First-principles data

rock-salt scandium antimonide [Fm-3m, No. 225]; PW91; theoretical band gap 0.00 eV